Relaxed structures from a DFT study of Sc on Al's site in Al2O3 (R-3c)

They can include metastable forms and reference structures, such as a clean host or a free molecule. Learned potentials proposed many of the starting structures, and made any amorphous part.

A periodic cell (Al75O114Sc), relaxed in HSEsol:
190
Lattice="4.73 10.9236 -4.3021 7.0951 -9.5581 -4.3021 -11.8251 -1.3654 -4.3021" pbc="T T T"
O -0.727 -1.479 -11.827
O 1.64 0.113 -11.834
O -0.916 1.366 -11.835
Al -0.002 -0.001 -10.995
Al 0.004 -2.731 -10.513
Al -2.365 1.365 -10.515
Al 2.364 1.365 -10.516
O -1.639 -5.344 -9.676
O -3.811 -4.092 -9.675
O 0.917 -4.098 -9.677
O -1.638 -2.841 -9.68
O 3.086 -2.844 -9.683
O -4.001 -1.253 -9.685
O 0.724 -1.254 -9.682
O 5.453 -1.252 -9.684
O -1.447 -0.001 -9.683
O 3.282 0 -9.685
O -4.003 1.254 -9.678
O 0.723 1.253 -9.685
O 5.451 1.254 -9.682
O -1.642 2.844 -9.683
O 3.087 2.843 -9.685
O -3.812 4.092 -9.677
O 0.916 4.094 -9.682
O -1.644 5.349 -9.677
Al -4.736 -5.452 -8.834
Al 0.001 -5.461 -8.839
Al -2.363 -1.365 -8.845
Al 2.366 -1.366 -8.849
Al 7.092 -1.363 -8.845
Al -4.727 2.728 -8.841
Al -0.002 2.729 -8.849
Al 4.728 2.732 -8.849
Al -2.366 6.824 -8.839
Al -4.73 -8.186 -8.357
Al -2.364 -4.098 -8.364
Al 2.362 -4.096 -8.364
Al -4.724 -0.003 -8.363
Al 0 0 -8.366
Al 4.728 0 -8.366
Al 9.459 0.003 -8.364
Al -2.364 4.097 -8.364
Al 2.364 4.095 -8.366
Al -4.738 8.19 -8.357
O -0.92 -9.56 -7.532
O -3.088 -8.305 -7.532
O -5.458 -6.716 -7.52
O -0.725 -6.719 -7.533
O -3.283 -5.459 -7.525
O 1.446 -5.463 -7.528
O -5.458 -4.214 -7.525
O -0.723 -4.211 -7.529
O 3.998 -4.205 -7.526
O -3.08 -2.624 -7.528
O 1.638 -2.622 -7.531
O 6.371 -2.616 -7.53
O -5.608 -1.395 -7.537
O -0.916 -1.365 -7.53
O 3.816 -1.379 -7.546
O 8.54 -1.355 -7.528
O -3.087 -0.115 -7.53
O 1.644 -0.117 -7.539
O 6.369 -0.111 -7.53
O -5.433 1.484 -7.523
O -0.738 1.479 -7.546
O 4.007 1.483 -7.539
O 8.736 1.48 -7.529
O -3.277 2.735 -7.526
O 1.441 2.729 -7.539
O 6.179 2.73 -7.53
O -5.452 3.984 -7.526
O -0.726 3.986 -7.531
O 4.014 3.994 -7.547
O 8.735 3.985 -7.528
O -7.814 5.573 -7.525
O -3.09 5.573 -7.528
O 1.639 5.571 -7.53
O -5.647 6.823 -7.521
O -0.922 6.826 -7.529
O -3.092 8.082 -7.533
Al -7.097 -6.829 -6.69
Al -2.366 -6.826 -6.693
Al 2.363 -6.826 -6.69
Al -4.716 -2.745 -6.692
Al -0.002 -2.734 -6.692
Al 4.731 -2.731 -6.695
Al 9.464 -2.712 -6.692
Al -7.058 1.39 -6.67
Al -2.367 1.363 -6.695
Al 2.364 1.365 -6.701
Al 7.096 1.365 -6.692
Al -4.73 5.461 -6.69
Al -0.003 5.463 -6.692
Al 4.727 5.463 -6.695
Al -2.365 9.557 -6.693
Al 2.361 -9.554 -6.211
Al -4.733 -5.467 -6.211
Al -0.001 -5.463 -6.213
Al 4.716 -5.452 -6.212
Al -7.064 -1.366 -6.205
Al -2.37 -1.372 -6.218
Al 2.368 -1.374 -6.226
Al 7.101 -1.366 -6.218
Al -4.716 2.736 -6.212
Al -0.01 2.73 -6.226
Al 4.733 2.738 -6.226
Al -9.477 2.759 -6.205
Al -2.367 6.828 -6.213
Al 2.361 6.833 -6.218
Al 7.091 6.811 -6.212
O 3.088 -8.08 -5.375
O 0.917 -6.828 -5.381
O 5.639 -6.823 -5.375
O -1.644 -5.575 -5.382
O 3.084 -5.573 -5.375
O 7.806 -5.561 -5.351
O -8.738 -3.994 -5.375
O -4.008 -3.989 -5.378
O 0.721 -3.99 -5.376
O 5.449 -3.984 -5.374
O -6.175 -2.737 -5.374
O -1.451 -2.737 -5.383
O 3.281 -2.734 -5.377
O -8.738 -1.474 -5.394
O -4.004 -1.482 -5.373
O 0.721 -1.488 -5.382
O 5.465 -1.49 -5.382
O -6.355 0.115 -5.351
O -1.659 0.107 -5.382
O 3.143 0.084 -5.435
O 0.865 1.331 -5.435
O -8.547 1.363 -5.394
O -3.811 1.368 -5.374
O 5.656 1.368 -5.382
O -6.364 2.623 -5.375
O -1.644 2.621 -5.377
O 3.084 2.68 -5.434
O -4.005 4.211 -5.375
O 0.715 4.215 -5.382
O 5.456 4.208 -5.377
O -1.452 5.465 -5.376
O 3.286 5.478 -5.382
O 0.719 6.72 -5.383
O 5.454 6.711 -5.374
O 3.082 8.304 -5.373
O 0.913 9.56 -5.378
Al -0.036 -0.027 -4.555
Al 4.769 -0.017 -4.555
Al 2.359 4.139 -4.555
Al 4.727 -8.192 -4.537
Al -2.367 -4.1 -4.543
Al 2.36 -4.099 -4.539
Al -9.461 0 -4.54
Al -4.72 -0.001 -4.533
Al -2.366 4.1 -4.539
Al 4.723 8.183 -4.532
Al 2.364 -6.83 -4.062
Al -4.734 -2.733 -4.062
Al -0.007 -2.736 -4.061
Al 4.725 -2.735 -4.063
Al -7.091 1.36 -4.055
Al -2.367 1.371 -4.063
Al -0.003 5.469 -4.061
Al 4.734 5.459 -4.063
Sc 2.364 1.365 -3.958
O 1.641 -5.358 -3.224
O -0.922 -4.098 -3.228
O 3.81 -4.099 -3.223
O 1.635 -2.866 -3.221
O -3.098 -2.849 -3.226
O -5.452 -1.255 -3.223
O -0.771 -1.274 -3.235
O 4.003 -1.25 -3.23
O 1.361 -0.138 -3.192
O -3.286 0.005 -3.223
O 4.167 1.247 -3.192
O -5.453 1.256 -3.218
O -0.72 1.253 -3.23
O -3.091 2.845 -3.224
O 1.565 2.985 -3.192
O -0.936 4.112 -3.221
O 3.809 4.092 -3.23
O 1.645 5.399 -3.234
Al -2.385 -1.372 -2.39
Al 2.367 -1.411 -2.367
Al -0.042 2.751 -2.367
Al -0.018 -0.028 -1.903
O -1.649 -0.112 -1.072
O 0.726 1.475 -1.092
O 0.911 -1.382 -1.049

A periodic cell (Al75O114Sc, charge -1, net moment 1 μB), relaxed in HSEsol:
190
Lattice="4.73 10.9236 -4.3021 7.0951 -9.5581 -4.3021 -11.8251 -1.3654 -4.3021" pbc="T T T"
O -0.722 -1.473 -11.831
O 1.641 0.116 -11.834
O -0.912 1.367 -11.83
Al 0.005 0.004 -10.993
Al 0.007 -2.732 -10.519
Al -2.366 1.362 -10.519
Al 2.373 1.371 -10.514
O -1.639 -5.357 -9.687
O -3.807 -4.103 -9.68
O 0.921 -4.092 -9.675
O -1.623 -2.858 -9.678
O 3.089 -2.842 -9.677
O -3.92 -1.296 -9.691
O 0.724 -1.254 -9.681
O 5.453 -1.255 -9.682
O -1.435 0.002 -9.679
O 3.274 -0.019 -9.707
O -4.003 1.254 -9.682
O 0.729 1.255 -9.681
O 5.443 1.252 -9.695
O -1.639 2.843 -9.681
O 3.088 2.854 -9.695
O -3.787 4.116 -9.673
O 0.912 4.098 -9.684
O -1.632 5.356 -9.675
Al -4.729 -5.463 -8.842
Al 0.002 -5.463 -8.848
Al -2.334 -1.379 -8.844
Al 2.364 -1.363 -8.843
Al 7.092 -1.363 -8.84
Al -4.694 2.748 -8.83
Al 0 2.731 -8.842
Al 4.732 2.745 -8.798
Al -2.366 6.828 -8.839
Al -4.729 -8.191 -8.361
Al -2.362 -4.103 -8.366
Al 2.366 -4.096 -8.362
Al -4.716 -0.049 -8.366
Al 0.001 0.004 -8.366
Al 4.723 0.002 -8.375
Al 9.458 -0.002 -8.364
Al -2.356 4.106 -8.365
Al 2.358 4.109 -8.379
Al -4.727 8.198 -8.365
O 3.942 1.44 -7.601
O 6.275 2.684 -7.634
O 3.987 4.089 -7.625
O -0.919 -9.557 -7.54
O -3.088 -8.302 -7.533
O -5.454 -6.717 -7.524
O -0.723 -6.715 -7.542
O -3.284 -5.466 -7.535
O 1.449 -5.462 -7.536
O -5.45 -4.217 -7.524
O -0.719 -4.209 -7.536
O 4.005 -4.206 -7.525
O -3.078 -2.632 -7.518
O 1.641 -2.622 -7.528
O 6.371 -2.625 -7.525
O -5.634 -1.395 -7.478
O -0.912 -1.368 -7.53
O 3.812 -1.372 -7.532
O 8.549 -1.377 -7.538
O -3.082 -0.121 -7.526
O 1.632 -0.121 -7.531
O 6.378 -0.132 -7.541
O -5.447 1.473 -7.548
O -0.737 1.477 -7.538
O 8.755 1.472 -7.529
O -3.275 2.737 -7.527
O 1.425 2.736 -7.541
O -5.44 4.004 -7.494
O -0.73 3.988 -7.526
O 8.747 3.989 -7.534
O -7.815 5.582 -7.528
O -3.086 5.579 -7.525
O 1.628 5.584 -7.534
O -5.643 6.838 -7.522
O -0.919 6.828 -7.523
O -3.088 8.082 -7.53
Al -7.094 -6.826 -6.69
Al -2.36 -6.827 -6.697
Al 2.362 -6.829 -6.699
Al -4.722 -2.746 -6.678
Al 0.001 -2.736 -6.692
Al 4.731 -2.731 -6.688
Al 9.464 -2.734 -6.694
Al -7.095 1.36 -6.725
Al -2.369 1.362 -6.692
Al 2.343 1.37 -6.694
Al 7.1 1.351 -6.698
Al -4.723 5.472 -6.682
Al -0.005 5.463 -6.688
Al 4.731 5.486 -6.712
Al -2.367 9.564 -6.693
Al 2.357 -9.551 -6.21
Al -4.728 -5.465 -6.215
Al -0.003 -5.468 -6.215
Al 4.727 -5.463 -6.215
Al -7.085 -1.37 -6.21
Al -2.37 -1.37 -6.215
Al 2.364 -1.364 -6.214
Al 7.102 -1.363 -6.206
Al -9.467 2.722 -6.217
Al -4.735 2.738 -6.213
Al -0.004 2.725 -6.21
Al -2.366 6.834 -6.213
Al 2.361 6.829 -6.215
Al 7.091 6.832 -6.211
Sc 4.761 2.743 -6.089
O 3.118 -8.073 -5.416
O 0.927 -6.827 -5.399
O 5.647 -6.826 -5.376
O 3.092 -5.569 -5.383
O 7.814 -5.571 -5.368
O -1.662 -5.55 -5.416
O -8.735 -3.98 -5.377
O -4.009 -3.986 -5.375
O 0.721 -3.988 -5.38
O 5.454 -3.998 -5.373
O -6.179 -2.738 -5.363
O -1.448 -2.728 -5.38
O 3.28 -2.735 -5.379
O -8.733 -1.477 -5.378
O -4.003 -1.483 -5.367
O 0.72 -1.486 -5.378
O 5.458 -1.514 -5.368
O -6.37 0.114 -5.382
O -1.661 0.105 -5.375
O 3.085 0.104 -5.377
O 0.844 1.318 -5.393
O -8.542 1.363 -5.386
O -3.819 1.367 -5.383
O -6.374 2.619 -5.388
O -1.65 2.618 -5.378
O -4.002 4.211 -5.37
O 0.689 4.222 -5.372
O -1.46 5.469 -5.374
O 3.279 5.466 -5.383
O 0.719 6.72 -5.378
O 5.446 6.793 -5.393
O 3.081 8.312 -5.378
O 0.914 9.563 -5.378
O 5.796 1.14 -5.335
O 2.848 2.592 -5.336
O 5.558 4.415 -5.345
Al 4.732 -8.196 -4.543
Al -2.366 -4.092 -4.544
Al 2.364 -4.097 -4.541
Al -9.46 0.001 -4.544
Al -4.731 -0.002 -4.542
Al -0.023 -0.015 -4.542
Al 4.729 -0.03 -4.528
Al -2.367 4.097 -4.54
Al 2.333 4.106 -4.539
Al 4.726 8.219 -4.544
Al 2.378 -6.831 -4.081
Al -4.734 -2.73 -4.056
Al 0.002 -2.728 -4.066
Al 4.734 -2.742 -4.062
Al -7.095 1.365 -4.078
Al -2.372 1.366 -4.063
Al 2.331 1.372 -4.063
Al -0.012 5.465 -4.062
Al 4.752 5.492 -4.067
O 1.653 -5.336 -3.24
O -0.926 -4.074 -3.232
O 3.817 -4.095 -3.224
O -3.094 -2.838 -3.225
O 1.645 -2.833 -3.235
O -5.457 -1.253 -3.228
O -0.73 -1.254 -3.228
O 4.008 -1.266 -3.223
O -3.286 -0.001 -3.232
O 1.437 -0.001 -3.224
O 4 1.237 -3.227
O -5.455 1.254 -3.238
O -0.738 1.252 -3.218
O -3.091 2.847 -3.234
O 1.613 2.845 -3.186
O -0.925 4.097 -3.224
O 3.811 4.098 -3.249
O 1.634 5.351 -3.227
Al -2.372 -1.362 -2.389
Al 2.365 -1.361 -2.39
Al -0.014 2.731 -2.379
Al -0.002 0.006 -1.914
O 0.919 -1.348 -1.074
O -1.639 -0.113 -1.077
O 0.718 1.476 -1.068
